| compound | space group | functional | result |
|---|---|---|---|
| tetragonal Ca₂RuSnN | P4/mmm | r2SCAN | elastic constant (C66) 10.7 GPa |
| orthorhombic BaPd₂Zn₂ | Fddd | r2SCAN | elastic constant (C66) 3.5 GPa |
| Pd5Pt4Ag | P4/mmm | r2SCAN | elastic constant (C66) 29.3 GPa |
| tetragonal Fe₇Zn | I4/mmm | r2SCAN | elastic constant (C12) 66.8 GPa; elastic constant (C66) 21.7 GPa |
| orthorhombic NbNiRuRh | Pmmm | r2SCAN | elastic constant (C11) 364 GPa; elastic constant (C12) 214 GPa; elastic constant (C13) 210 GPa; elastic constant (C22) 376 GPa; elastic constant (C23) 177 GPa; elastic constant (C33) 396 GPa |
| CaBiMn2O6 | Pmn21 | r2SCAN+U | elastic constant (C44) 41.6 GPa |
| Ba2Sn2Ge | C2/m | r2SCAN | elastic constant (C46) 6.6 GPa |
| monoclinic Ba₂Zn₃Si₄ | C2/m | r2SCAN | elastic constant (C46) -3.2 GPa |
| monoclinic Ag₄GaAl₈ | Pm | r2SCAN | elastic constant (C46) 11.1 GPa |
| tetragonal Sr₂Cu₄GeSb₃ | P4̄m2 | r2SCAN | elastic constant (C44) 18.7 GPa |
| tetragonal La₂Pt₃ZnGa₄ | P4̄m2 | r2SCAN | elastic constant (C44) 25.8 GPa |
| InNbSeS | P3m1 | r2SCAN | elastic constant (C13) 7.5 GPa; elastic constant (C33) 105 GPa; elastic constant (C14) -0.4 GPa |
| MnScIrO6 | P-31c | r2SCAN+U | elastic constant (C13) 105 GPa |
| orthorhombic Sc₃CuZn | Cmcm | r2SCAN | elastic constant (C13) 41.7 GPa |
| orthorhombic yttrium metaborate | Ibam | r2SCAN | elastic constant (C55) 34.6 GPa |
| ErVO3 | Pnma | r2SCAN+U | elastic constant (C11) 355 GPa; elastic constant (C12) 148 GPa; elastic constant (C13) 162 GPa; elastic constant (C22) 323 GPa; elastic constant (C23) 123 GPa; elastic constant (C33) 304 GPa |
| tetragonal La₂RhIr₃As₄ | P4̄m2 | r2SCAN | elastic constant (C66) 28.5 GPa |
| tetragonal Ba₆MgIn | I4/mmm | r2SCAN | elastic constant (C66) 5.0 GPa |
| Ba8IrAgAu2 | P2/m | r2SCAN | elastic constant (C35) 0.1 GPa |
| CoMn2RuN4 | P1 | r2SCAN | elastic constant (C45) 0.1 GPa; elastic constant (C56) -0.6 GPa |
| rhombohedral Cs₂Na(CO₃)₂ | R3̄m | r2SCAN | elastic constant (C44) 5.5 GPa; elastic constant (C14) 2.5 GPa |
| orthorhombic In₃Ga₈Al₃ | Immm | r2SCAN | elastic constant (C66) 6.6 GPa |
| cubic Ba₂ScSnO₆ | Fm3̄m | r2SCAN | elastic constant (C44) 50.7 GPa |
| monoclinic Mg₃IrZn₂ | P2/m | r2SCAN | elastic constant (C15) -0.7 GPa |